Compound & Space group & System & Method & Remark & Result & experimental value \\
\hline
WHfTiO₆ & P1 & - & MS-B86bl & doubtful: it includes the strain energy of another functional's geometry & heat of formation -2.39 eV per atom & - \\
Ca₃Pd₂ & Immm & - & DFT-HSE06 & - & computed band gap 0.00 eV & - \\
AlInSSe2 & Cc & - & r2SCAN+D3(BJ) & - & mean high-frequency relative permittivity 5.649; long-wavelength index of refraction (isotropic average) 2.377 & - \\
ScSbO₄ & Cmmm & -3% equibiaxial strain in (010), other strain components zero & WC & - & computed band gap 2.28 eV & - \\
ScBiO₃ & Cc & +3% equibiaxial strain in (100), other strain components zero & HISS+SOC & - & computed Eg^dir 4.377 eV & - \\
monoclinic WO3 & P21/c & +3% uniaxial strain along [010], other dimensions held & DFT-HSE06 & - & computed Eg^dir 2.956 eV; elastic strain energy 4.820 meV per atom; longitudinal stress in uniaxial tension (+) or compression (−) 4.054 GPa & unstrained WO3 (P21/c): smallest direct gap 3.5 eV (direct optical gap, photoelectrochemical) \\
ordered CaHf₀.₅Zr₀.₅SbP & P2/m & - & DFT-r2SCAN & - & density ρ 5.484 g cm⁻³; average nearest-neighbor distance 2.828 Å; lattice constant a 7.010 Å; b lattice parameter 4.042 Å; unit cell dimension c 7.388 Å; conventional-cell β 108.6 deg & - \\
Ti4SiC3 & Pm-3m & - & DFT-r2SCAN & - & average volume per atom 11.7 Å^3/atom & - \\
ordered Sc₀.₂₅Ga₀.₂₅Al₀.₅N & Pmm2 & - & DFT-PBEsol & - & static εr 10.4 & - \\
ordered Ca₂Ta₀.₅Nb₀.₅N₃ & C2 & - & mBEEF & doubtful: this method may have relaxed the cell to another structure than the given one & electron effective mass 0.69 mₑ & - \\
Sc2InYN4 & Cmmm & - & DFT-r2SCAN & doubtful & directional harmonic mean hole mass ⟨1/mh*⟩⁻¹ 0.475 mₑ & - \\
ordered Cd₀.₅Mg₀.₅S₀.₅Te₀.₅ & Pmm2 & - & MS0 & - & average volume per atom 28.9 Å^3/atom & - \\
Zr₃PbO₈ & P4̄3m & - & MVS & - & electron effective mass 1.00 mₑ & - \\
ordered HgS₀.₇₅Te₀.₁₂₅Se₀.₁₂₅ & Pm & - & PET-MAD-S 1.6 (machine-learned potential) & - & incompressibility 51 GPa & - \\
Al4B2N4AsP & Cm & - & DFT-r2SCAN & - & electron effective mass 0.32 mₑ & - \\
LiSr2PO & P4/mmm & - & DFT-HSE06 & - & computed band gap 0.65 eV & - \\